Simulation summary

| Crystal | Case | Theory | Remark | Shortest O–H bond [angstrom] | Longest O-H bond distance [angstrom] | Bond length d(O-Ti) [angstrom] | H···O distance of the donated hydrogen bond [angstrom] |
|---|---|---|---|---|---|---|---|
| (001)-oriented anatase TiO2 after surface hydroxylation (4.7 × 10¹⁴ terminal OH groups/cm²) | surface O atom (bonded to 2 H and Ti; donating an H bond to O; 0.1 Å above the adsorbate-free surface's top heavy atom) beside reacted SiH2I2 (split into H2ISi (on O) and I (on Ti)), adsorption density 0.78 nm⁻² | r²SCAN+rVV10 | the real surface's full reconstruction is left out; other products may be lower | 0.97 | 1.05 | 2.02 | 1.41 |